DFT results

An ordered monolayer of the phosphonic acid C10H6F17O3P (R-PO(OH)2 → RPO3H* + H*, R = 1H,1H,2H,2H-perfluorodecyl, H* on a surface anion) on bare tetragonal SrTiO3(001), TiO2-ended (2.2 molecules per nm², 2 per cell) was studied in rev-vdW-DF2 (remark: this kind of calculation missed its lab check), where its adlayer thickness from the outermost atom of the uncoated surface to that of the adsorbates, disregarding hydrogen equals 11.1 angstrom.